Calculated properties

Within r2SCAN+rVV10, a perovskite (SrZrO3)_8 cell with 1 Sr missing and W occupying 1 of the Zr positions (lowest-energy configuration found, zero stress, space group P1) (remark: not checked against measurements) is found to have a greatest distance of any O atom from its ideal site of 0.51 Å.